Calculated properties

Task: estimate the DFT (r2SCAN) result for a C–Ge defect pair (C_Si–Ge_Si) in quartz (silicon dioxide) in P3₂21, #154 (charge 0, atom: O with 1 C at 1.41 Å and 1 Ge at 1.77 Å, 1.4 Å from the defect).
Answer: net Bader charge on O in the ground state -1.20 e and change in O Bader charge relative to the perfect crystal 0.43 e